Simulation summary

Mg5Rh6Ga (No. 71) | r²SCAN | permittivity at 633 nm (ε1) -4.5 | permittivity at 633 nm (ε2) 13